Calculated properties

| Formula | Space group | Functional | Excess enthalpy over a mechanical mixture of Pm3̄n Cr₃Ru and Pm3̄n Cr₃Co [meV per atom] |
|---|---|---|---|
| Cr₆CoRu | No. 200 | SevenNet-0 (machine-learned potential) | 0.366 |